r²SCAN-D4//ωB97X-D3(BJ) gives gaseous CF3CHF (name: 1,2,2,2-tetrafluoroethyl radical) an adiabatic ionization energy (AIE) of 9.74 eV. CCSD(T)//ωB97X-D3(BJ) gives gaseous GeF4 (name: germanium tetrafluoride) (remark: not checked against measurements) an adiabatic ionization energy (AIE) of 15.08 eV, an EA (vertical) of 0.15 eV, an adiabatic electron affinity Eea of 1.23 eV and a vertical detachment energy (VDE) of the anion of 3.61 eV.